DFT results

According to TASK, a vacant O site with sulfur introduced, located close to where amorphous Al2O3 meets the (001) face of bixbyite In2O3 (0.1 Å into the a-Al2O3 from interface 1) (remark: one site in one model; a metastable level in HSE06; the same calculation in HSE06 missed its lab check) has an ε(+2/+1) − E_VBM of bixbyite In2O3 of 1.46 eV and an ε(+1/0) − E_VBM of bixbyite In2O3 of 0.25 eV.